bare Cu2O (111) substrate, surface Cu atom (bonded to O, and to Cl of the adsorbate; 0.6 Å below the adsorbate-free surface's top heavy atom) beside reacted SiH2Cl2 (split into ClH2Si (on Cu and O) and Cl (on Cu)), coverage 0.81 per nm² by PBEsol ΔSCF on r²SCAN+rVV10 geometries (remark: its lab check passed, but had no case like this; another termination may be more stable; the surface is metastable, as it has a lower form; includes a rearrangement of the slab; other products may be lower; less sure for a transition metal in a compound) → core-level Cu 2p3/2 binding-energy shift (relative to the substrate's own line) 0.33 eV